[r2SCAN] ZrSc4 in I4/m, tetragonal: bare plasma frequency ω_pl = 2.49 eV, rms electron group velocity at E_F = 2.15 ×10⁵ m/s, resistivity–mean free path product (ρλ) = 18.3 ×10⁻¹⁶ Ω m², minimum plasma frequency = 2.35 eV, maximum plasma energy ħω_p = 2.77 eV, ρλ product along the best axis = 14.4 ×10⁻¹⁶ Ω m²
[r2SCAN+rVV10] Ta2NbSe2S4 in Cm: bare plasma frequency ω_pl = 0.46 eV, rms electron group velocity at E_F = 0.94 ×10⁵ m/s, resistivity–mean free path product (ρλ) = 258 ×10⁻¹⁶ Ω m², minimum plasma frequency = 0.20 eV, maximum plasma energy ħω_p = 0.59 eV, ρλ product along the best axis = 144 ×10⁻¹⁶ Ω m²
[r2SCAN] AgIn6Ga3 in P21/c: bare plasma frequency ω_pl = 5.29 eV, rms electron group velocity at E_F = 8.07 ×10⁵ m/s, resistivity–mean free path product (ρλ) = 15.0 ×10⁻¹⁶ Ω m², minimum plasma frequency = 5.08 eV, maximum plasma energy ħω_p = 5.48 eV, ρλ product along the best axis = 14.4 ×10⁻¹⁶ Ω m²
[r2SCAN] Ti8Si in I4/mmm, tetragonal: bare plasma frequency ω_pl = 2.94 eV, rms electron group velocity at E_F = 1.99 ×10⁵ m/s, resistivity–mean free path product (ρλ) = 12.4 ×10⁻¹⁶ Ω m², minimum plasma frequency = 2.90 eV, maximum plasma energy ħω_p = 3.01 eV, ρλ product along the best axis = 11.8 ×10⁻¹⁶ Ω m²
[r2SCAN] Zn2Ir in I4/mmm, tetragonal: bare plasma frequency ω_pl = 5.78 eV, rms electron group velocity at E_F = 8.67 ×10⁵ m/s, resistivity–mean free path product (ρλ) = 12.9 ×10⁻¹⁶ Ω m², minimum plasma frequency = 5.48 eV, maximum plasma energy ħω_p = 6.34 eV, ρλ product along the best axis = 11.8 ×10⁻¹⁶ Ω m²
[r2SCAN+rVV10] Bi4AuPd3Ba2 in P-4m2, tetragonal: bare plasma frequency ω_pl = 3.85 eV, rms electron group velocity at E_F = 5.84 ×10⁵ m/s, resistivity–mean free path product (ρλ) = 20.4 ×10⁻¹⁶ Ω m², minimum plasma frequency = 2.69 eV, maximum plasma energy ħω_p = 4.32 eV, ρλ product along the best axis = 16.7 ×10⁻¹⁶ Ω m²
[r2SCAN] Au3AgMg4 in R-3m, rhombohedral: bare plasma frequency ω_pl = 7.83 eV, rms electron group velocity at E_F = 12.4 ×10⁵ m/s, resistivity–mean free path product (ρλ) = 10.3 ×10⁻¹⁶ Ω m², minimum plasma frequency = 7.47 eV, maximum plasma energy ħω_p = 8.01 eV, ρλ product along the best axis = 9.91 ×10⁻¹⁶ Ω m²
[r2SCAN] AlZn2Pt2PdZr3 in Amm2, orthorhombic: bare plasma frequency ω_pl = 3.56 eV, rms electron group velocity at E_F = 4.10 ×10⁵ m/s, resistivity–mean free path product (ρλ) = 17.4 ×10⁻¹⁶ Ω m², minimum plasma frequency = 1.96 eV, maximum plasma energy ħω_p = 5.33 eV, ρλ product along the best axis = 8.56 ×10⁻¹⁶ Ω m²
[r2SCAN] Au2Pd4Hf in P1, triclinic: bare plasma frequency ω_pl = 3.33 eV, rms electron group velocity at E_F = 4.79 ×10⁵ m/s, resistivity–mean free path product (ρλ) = 23.0 ×10⁻¹⁶ Ω m², minimum plasma frequency = 2.94 eV, maximum plasma energy ħω_p = 3.63 eV, ρλ product along the best axis = 19.6 ×10⁻¹⁶ Ω m²
[r2SCAN] Sc8C5 in C2/m, monoclinic: bare plasma frequency ω_pl = 1.39 eV, rms electron group velocity at E_F = 1.95 ×10⁵ m/s, resistivity–mean free path product (ρλ) = 52.4 ×10⁻¹⁶ Ω m², minimum plasma frequency = 1.01 eV, maximum plasma energy ħω_p = 1.70 eV, ρλ product along the best axis = 36.6 ×10⁻¹⁶ Ω m²
[r2SCAN] CsCl-type BeRh: bare plasma frequency ω_pl = 8.86 eV, rms electron group velocity at E_F = 7.15 ×10⁵ m/s, resistivity–mean free path product (ρλ) = 5.47 ×10⁻¹⁶ Ω m²
[r2SCAN] GaNi2Sc3 in P4/mmm, tetragonal: bare plasma frequency ω_pl = 4.98 eV, rms electron group velocity at E_F = 5.12 ×10⁵ m/s, resistivity–mean free path product (ρλ) = 10.5 ×10⁻¹⁶ Ω m², minimum plasma frequency = 4.09 eV, maximum plasma energy ħω_p = 5.37 eV, ρλ product along the best axis = 9.27 ×10⁻¹⁶ Ω m²
[r2SCAN] Mg2Pt3Si2 in R3m: bare plasma frequency ω_pl = 4.95 eV, rms electron group velocity at E_F = 5.24 ×10⁵ m/s, resistivity–mean free path product (ρλ) = 13.0 ×10⁻¹⁶ Ω m², minimum plasma frequency = 4.45 eV, maximum plasma energy ħω_p = 5.18 eV, ρλ product along the best axis = 12.9 ×10⁻¹⁶ Ω m²
[r2SCAN+rVV10] PdSe2 in R-3m, rhombohedral: bare plasma frequency ω_pl = 1.85 eV, rms electron group velocity at E_F = 3.64 ×10⁵ m/s, resistivity–mean free path product (ρλ) = 53.4 ×10⁻¹⁶ Ω m², minimum plasma frequency = 1.83 eV, maximum plasma energy ħω_p = 1.90 eV, ρλ product along the best axis = 49.0 ×10⁻¹⁶ Ω m²
[r2SCAN] Ir2Ca3Si3 in Cmcm, orthorhombic: bare plasma frequency ω_pl = 3.25 eV, rms electron group velocity at E_F = 4.09 ×10⁵ m/s, resistivity–mean free path product (ρλ) = 20.7 ×10⁻¹⁶ Ω m², minimum plasma frequency = 1.76 eV, maximum plasma energy ħω_p = 4.49 eV, ρλ product along the best axis = 11.7 ×10⁻¹⁶ Ω m²
[r2SCAN] Ca3LaZn4 in P4/mmm: bare plasma frequency ω_pl = 3.83 eV, rms electron group velocity at E_F = 5.37 ×10⁵ m/s, resistivity–mean free path product (ρλ) = 19.2 ×10⁻¹⁶ Ω m², minimum plasma frequency = 3.32 eV, maximum plasma energy ħω_p = 4.06 eV, ρλ product along the best axis = 17.9 ×10⁻¹⁶ Ω m²
[r2SCAN] Zn3AuCu in P21/m, monoclinic: bare plasma frequency ω_pl = 7.03 eV, rms electron group velocity at E_F = 10.9 ×10⁵ m/s, resistivity–mean free path product (ρλ) = 11.3 ×10⁻¹⁶ Ω m², minimum plasma frequency = 6.61 eV, maximum plasma energy ħω_p = 7.31 eV, ρλ product along the best axis = 10.4 ×10⁻¹⁶ Ω m²
[r2SCAN] AuPdLaSi2 in I-4m2, tetragonal: bare plasma frequency ω_pl = 5.31 eV, rms electron group velocity at E_F = 7.57 ×10⁵ m/s, resistivity–mean free path product (ρλ) = 13.5 ×10⁻¹⁶ Ω m², minimum plasma frequency = 4.87 eV, maximum plasma energy ħω_p = 6.10 eV, ρλ product along the best axis = 10.1 ×10⁻¹⁶ Ω m²
[r2SCAN] Al6Cu2Ni in Immm, orthorhombic: bare plasma frequency ω_pl = 7.66 eV, rms electron group velocity at E_F = 10.4 ×10⁵ m/s, resistivity–mean free path product (ρλ) = 9.04 ×10⁻¹⁶ Ω m², minimum plasma frequency = 7.40 eV, maximum plasma energy ħω_p = 7.96 eV, ρλ product along the best axis = 8.37 ×10⁻¹⁶ Ω m²
[r2SCAN] Al5Cu2Sr in Immm, orthorhombic: bare plasma frequency ω_pl = 5.01 eV, rms electron group velocity at E_F = 8.21 ×10⁵ m/s, resistivity–mean free path product (ρλ) = 17.2 ×10⁻¹⁶ Ω m², minimum plasma frequency = 4.32 eV, maximum plasma energy ħω_p = 5.94 eV, ρλ product along the best axis = 12.8 ×10⁻¹⁶ Ω m²
[r2SCAN] RhMnSi in P-62m, hexagonal: bare plasma frequency ω_pl = 3.54 eV, rms electron group velocity at E_F = 5.21 ×10⁵ m/s, resistivity–mean free path product (ρλ) = 21.3 ×10⁻¹⁶ Ω m², minimum plasma frequency = 2.45 eV, maximum plasma energy ħω_p = 5.07 eV, ρλ product along the best axis = 10.5 ×10⁻¹⁶ Ω m²
[r2SCAN] GaPdAu2 in P4/mmm, tetragonal: bare plasma frequency ω_pl = 6.12 eV, rms electron group velocity at E_F = 6.59 ×10⁵ m/s, resistivity–mean free path product (ρλ) = 9.91 ×10⁻¹⁶ Ω m², minimum plasma frequency = 5.24 eV, maximum plasma energy ħω_p = 6.51 eV, ρλ product along the best axis = 9.57 ×10⁻¹⁶ Ω m²
[r2SCAN] Zn3PdSr2 in Fmmm, orthorhombic: bare plasma frequency ω_pl = 4.57 eV, rms electron group velocity at E_F = 6.59 ×10⁵ m/s, resistivity–mean free path product (ρλ) = 17.0 ×10⁻¹⁶ Ω m², minimum plasma frequency = 3.49 eV, maximum plasma energy ħω_p = 5.12 eV, ρλ product along the best axis = 14.2 ×10⁻¹⁶ Ω m²
[r2SCAN] SnAl3Pt2Ca2 in Cm, monoclinic: bare plasma frequency ω_pl = 4.36 eV, rms electron group velocity at E_F = 6.46 ×10⁵ m/s, resistivity–mean free path product (ρλ) = 17.7 ×10⁻¹⁶ Ω m², minimum plasma frequency = 3.86 eV, maximum plasma energy ħω_p = 5.11 eV, ρλ product along the best axis = 13.7 ×10⁻¹⁶ Ω m²
[r2SCAN] Pd3NiSr2Sb4 in P-4m2, tetragonal: bare plasma frequency ω_pl = 3.78 eV, rms electron group velocity at E_F = 5.02 ×10⁵ m/s, resistivity–mean free path product (ρλ) = 19.0 ×10⁻¹⁶ Ω m², minimum plasma frequency = 2.12 eV, maximum plasma energy ħω_p = 4.38 eV, ρλ product along the best axis = 14.6 ×10⁻¹⁶ Ω m²
[r2SCAN] Zn9Ti2Sc in R-3m, rhombohedral: bare plasma frequency ω_pl = 3.71 eV, rms electron group velocity at E_F = 4.92 ×10⁵ m/s, resistivity–mean free path product (ρλ) = 18.6 ×10⁻¹⁶ Ω m², minimum plasma frequency = 3.62 eV, maximum plasma energy ħω_p = 3.76 eV, ρλ product along the best axis = 18.2 ×10⁻¹⁶ Ω m²
[r2SCAN] SnRhNiY in F-43m, cubic: bare plasma frequency ω_pl = 3.15 eV, rms electron group velocity at E_F = 3.68 ×10⁵ m/s, resistivity–mean free path product (ρλ) = 20.0 ×10⁻¹⁶ Ω m²
[r2SCAN+rVV10] Y5Se7 in C2/m, monoclinic: bare plasma frequency ω_pl = 2.04 eV, rms electron group velocity at E_F = 5.65 ×10⁵ m/s, resistivity–mean free path product (ρλ) = 68.7 ×10⁻¹⁶ Ω m², minimum plasma frequency = 0.92 eV, maximum plasma energy ħω_p = 3.09 eV, ρλ product along the best axis = 30.7 ×10⁻¹⁶ Ω m²
[r2SCAN] Li15Si4 in I-43d: bare plasma frequency ω_pl = 1.70 eV, rms electron group velocity at E_F = 2.21 ×10⁵ m/s, resistivity–mean free path product (ρλ) = 42.9 ×10⁻¹⁶ Ω m²
[r2SCAN] AuPt8B5 in C2/m, monoclinic: bare plasma frequency ω_pl = 3.92 eV, rms electron group velocity at E_F = 6.27 ×10⁵ m/s, resistivity–mean free path product (ρλ) = 21.8 ×10⁻¹⁶ Ω m², minimum plasma frequency = 3.77 eV, maximum plasma energy ħω_p = 4.14 eV, ρλ product along the best axis = 19.6 ×10⁻¹⁶ Ω m²
[r2SCAN] InAgPdTi in F-43m, cubic: bare plasma frequency ω_pl = 3.32 eV, rms electron group velocity at E_F = 3.84 ×10⁵ m/s, resistivity–mean free path product (ρλ) = 17.5 ×10⁻¹⁶ Ω m²
[r2SCAN] TiPt4In in Cmcm: bare plasma frequency ω_pl = 3.22 eV, rms electron group velocity at E_F = 3.78 ×10⁵ m/s, resistivity–mean free path product (ρλ) = 20.3 ×10⁻¹⁶ Ω m², minimum plasma frequency = 2.66 eV, maximum plasma energy ħω_p = 3.54 eV, ρλ product along the best axis = 16.8 ×10⁻¹⁶ Ω m²